| Formula | Case | Theory | Remark | Result |
|---|---|---|---|---|
| As_Si at the (211) twin boundary in C11b WSi₂ | solute on the Si site 1.2 Å away from the interface plane, boundary area of 0.85 nm² per solute atom | r²SCAN | not checked against measurements | segregation energy from a substitutional site in bulk WSi2 (negative if bound) -0.50 eV |
| Si-site As at the commensurate WSi₂(110)/TaN(0001) heterointerface, with tetragonal WSi₂ and Ta-terminated TaN of WC type | 1 solute per 0.71 nm², 4:9 surface unit cell match, twist angle 0.2°, TaN strain 3.1% and 2.3% | r²SCAN | not checked against measurements; an idealized interface, with no sites tried inside the TaN | segregation energy from a substitutional site in bulk WSi2 (negative if bound) (most stable site) -0.38 eV |
| Mn substituting for Si at the coincidence interface of tetragonal WSi2(110) with Ti-terminated TiN(111) | one solute atom per 0.71 nm², matched at 4:9 surface cells, rotated by 0.2°, TiN strained by 1.2% and 0.4% | GGA-PBEsol | not checked against measurements; an idealized interface, with no sites tried inside the TiN | segregation energy from a substitutional site in bulk WSi2 (negative if bound) (most stable site) -0.56 eV |